First-principles data

Crystal; Space group; Functional; G [GPa]; E [GPa]
Gd2Ni2Ga; Immm; DFT (r2SCAN); 34; 90
BaAs2O6; #162; DFT (r2SCAN); 59; 151
SmZn2Al2; I4/mmm; DFT (PBE); 51; 126
Pt4Sn; #65; DFT (PBE); 49.5; 138
nickel monogermanide; #194; DFT (r2SCAN); 57; 152
Er2Yb2Mg3; #139; DFT (PBE); 17; 43
YNO4; #141; DFT (r2SCAN); 48; 128
GdGaAl; #44; DFT (r2SCAN); 44; 110
CeRh2P2; #129; DFT (r2SCAN); 72; 187
Li2Mn5Ga3Al2; P4/mmm; DFT (r2SCAN); 42; 104
ScAgGe; #216; r2SCAN+rVV10; 37; 99
W3ReB4; Pmm2; DFT (r2SCAN); 173.8; 449